First-principles data

amorphous gallium-zinc oxide (2:1 Ga:Zn), Ga atom (bonded to 4 O; 3.94 Å from the defect) at an O vacancy (charge 0; the missing O was bonded to 2 Ga and 1 Zn; nearest metals Ga at 1.4 Å, Ga at 1.7 Å, Zn at 2.1 Å, Ga at 3.5 Å and Ga at 3.8 Å)
functional: HSE06 on r2SCAN geometries
remark: such values missed their lab check; a learned potential made the glass
⁷¹Ga QCC (C_Q): 25.1 MHz

amorphous gallium-zinc oxide (5:1 Ga:Zn), Ga atom (bonded to 4 O; 3.76 Å from the defect) at interstitial H (charge -1; as H on metal; nearest metals Ga at 1.6 Å, Zn at 2.0 Å, Ga at 3.1 Å, Zn at 3.1 Å and Zn at 3.2 Å)
functional: r2SCAN meta-GGA
remark: such values missed their lab check; a learned potential made the glass; usually not the lowest form at this charge; includes a lasting rearrangement of the glass
⁷¹Ga QCC (C_Q): -29.6 MHz
EFG tensor asymmetry: 0.17